GeS2 (germanium disulfide) (I-42d, #122), Zn substituting for Ge (Zn_Ge), 1 in 10 | r2SCAN | cell spin magnetic moment 2 μB | largest on-site spin moment 0.241 μB
CsLi2Sb (Pmmn, #59), neutral Sb vacancy (V_Sb), 32-atom cell | r2SCAN+D3(BJ)-ATM | cell spin magnetic moment 0.988 μB | largest on-site spin moment 0.036 μB
Ba4Zr3O10 (I4/mmm, #139), P substituting for O (P_O) (site 3 of 4), 1 in 20 | r2SCAN+rVV10 (remark: doubtful) | cell spin magnetic moment 0.333 μB | largest on-site spin moment 0.198 μB
hexagonal YGaO3 (P63cm), P substituting for O (site 3 of 4), 1 in 18 | PBEsol | cell spin magnetic moment 1 μB | largest on-site spin moment 0.260 μB
β-Al2TiO5 (Cmcm), Mn substituting for Ti, 1 in 6 | r2SCAN+rVV10 | cell spin magnetic moment 3 μB | largest on-site spin moment 2.550 μB
Ca2SnO4 (Pbam), C substituting for O (5-fold site), 1 in 32 | MS2 | cell spin magnetic moment 2 μB | largest on-site spin moment 0.782 μB
BaZnOS (P3m1), N substituting for O, 1 in 9 | r2SCAN | cell spin magnetic moment 1 μB | largest on-site spin moment 0.585 μB
gamma2-Mn5Al8, Ag substituting for Mn (Ag_Mn) (next to 6 Al and 6 Mn), 1 in 10 | optB88-vdW (remark: doubtful) | cell spin magnetic moment 19.61 μB